| Crystal | Symmetry | System | Theory | Remark | Surface energy γ [J m⁻²] |
|---|---|---|---|---|---|
| Fe4Co | R-3m | (0001) surface, 12.3 Å film | GGA-PBEsol | doubtful: it includes the strain energy of another functional's geometry | 3.22 |
| Y2TeO6 | R-3 | (10-11) surface, 14.7 Å film | GGA-PBEsol | - | 0.77 |